First-principles data

crystal, symmetry, case, theory, E_strain [meV atom⁻¹], mean biaxial stress (tension positive) [GPa]
In4P2AsSb, R3m, "+1.6% biaxial strain in the (0001) plane, other dimensions held", PET-MAD-S 1.6 (machine-learned potential), 5.854, 1.985